orthorhombic AlIn2NP2(010) slab in Imm2, film 9.8 angstroms in thickness
functional: HISS
calculated bandgap energy: 1.11 eV

orthorhombic V3B3C(001) slab in Cmcm, film 7.4 angstroms in thickness
functional: DFT-PBEsol
calculated bandgap energy: 0.00 eV